DFT results

Crystal & Symmetry & System & Method & Remark & ⁹¹Zr Fermi contact term A$_{iso}$ [MHz] \\
\hline
hafnium zirconate & Pc, no. 7 & Al-C pair (Al$_{\mathrm{Hf}}$–C$_{\mathrm{O}}$), polar orthorhombic phase, Hf and Zr in alternate (001) planes, charge 0, spin 1/2, on the O site with 2 Hf and 1 Zr at a mean 2.11 Å, about C1 symmetry, nucleus: Zr with 7 O at 2.03 to 2.78 Å and 1 C at 2.31 Å, 2.31 Å from the atom with the most spin & PBEsol on HSE06 geometries & the isotropic part is numerically unsure by about 3 MHz; the isotropic part lacks core polarization & 11.0 \\